Calculated properties

Q: What does B2GP-PLYP-D3(BJ)//ωB97X-D3(BJ) give for the gas-phase dissociative electron attachment e⁻ + InMe2(OtBu) → InMe2⁻ + OtBu (remark: not checked against measurements)?
A: The thermochemical threshold at 0 K is 2.31 eV.

Task: estimate the CCSD(T)//ωB97X-D3(BJ) result for the electron-attachment-induced cleavage of vapor-phase TaO$_2$Br into neutral TaO$_2$ and the atomic bromine anion (remark: not checked against measurements).
Answer: thermochemical threshold at 0 K 0.65 eV